Simulation summary

According to HSE06 hybrid DFT, orthorhombic NH4HCO3 [Pccn, orthorhombic] has a calculated band gap of 7.3 eV.

At the r²SCAN+rVV10 shifted to the HSE06 gap level, TlCa2BiCl8 [P2/m] shows a direct optical absorption onset E_onset at 1 μm⁻¹ of 4.48 eV, a calculated E_onset − Eg of 0.97 eV, a direct optical absorption onset E_onset at 10 μm⁻¹ of 4.85 eV, a direct contribution to the absorption coefficient at 589 nm of 0.00 per μm and an ideal solar cell efficiency η (thickness L = 0.5 μm, direct absorption) of 0.3 %.

At the r²SCAN+U level, triclinic Ba3InO9Pu2 [P1, triclinic] shows a distance between the nearest plutonium and oxygen atoms of 2.11 Å, a distance between the nearest indium and oxygen atoms of 2.14 Å and a distance between the nearest barium and oxygen atoms of 2.80 Å.

At the r2SCAN meta-GGA level, trigonal CdF6LiSc [P-31c, trigonal] shows a mean Bader effective charge QB of Li of 0.92 e, a mean Bader effective charge QB of Cd of 1.55 e, a mean Bader effective charge QB of Sc of 2.24 e and a mean Bader effective charge QB of F of -0.79 e.

According to r2SCAN meta-GGA, cubic CoCu6S8Sn [F-43m, cubic] has an atomic volume of 18 Å^3/atom.

At the r²SCAN+rVV10 level, PdSe4S2Br2 [P-1] shows a mh* (6° from b*) of 1.3 m_0, an effective mass of holes at an angle of 25° to [101] of 2.7 m_0 and an effective mass of holes at an angle of 11° to [10−1] of 5.6 m_0.

According to r2SCAN meta-GGA, rhombohedral Ba6FIr [R-3, rhombohedral] has a net magnetic moment μ of 0.0 μB/atom.

At the r2SCAN meta-GGA level, trigonal Cd2MgP2 [P-3m1, trigonal] shows a distance between the nearest cadmium and phosphorus atoms of 2.61 Å and a distance between the nearest magnesium and phosphorus atoms of 2.84 Å.